Calculated properties

Crystal & Space group & Case & Theory & Result & observed \\
\hline
AuGaSTe (11$\bar{2}$0) surface & R3m & 8.5 Å slab & DFT (PBE) & nearest-neighbor distance averaged over all atoms 2.390 angstrom; extent of the slab's atomic coordinates along the surface normal 7.172 angstrom; separation of the closest pair of atoms 2.262 angstrom & - \\
TiTaNbC$_3$ (11$\bar{2}$0) surface & P3m1 & 4.6 Å slab & DFT-LDA & average DOS within approximately ±0.2 eV of the Fermi level 0.604 states/eV per atom & - \\
TiVO$_4$ (100) surface & Cmmm & 6.4 Å slab & DFT (PBEsol) & surface energy 0.34 J/m2 & - \\
BiInSb2Te6 & Cm & sheet, 2 layers & PBE+D3(BJ) & energy of cleavage 0.48 J/m2 & - \\
strontium selenide & Fm$\bar{3}$m & neutral Se vacancy defect, 32-atom simulation cell & DFT (r2SCAN) & maximum atom-resolved spin moment 0.000 Bohr magnetons & - \\
gray tin (tin) & - & - & PET-OMAD-S (machine-learned potential) & bulk modulus B$_0$ 42 GPa & bulk modulus 42.6 GPa (α (diamond cubic)) \\
tetradymite-type Sb$_2$SeTe$_2$ & R$\bar{3}$m & 2D sheet, 3-layer-thick film & r2SCAN+rVV10 & valence band maximum below the vacuum level 4.67 eV & - \\
GeSi$_2$ (11$\bar{2}$0) surface & P3m1 & 5.8 Å thick hydrogen-passivated film & DFT (r2SCAN) & slab thickness between the outermost non-H nuclei 3.881 angstrom; minimum interatomic distance excluding H atoms 2.341 angstrom & - \\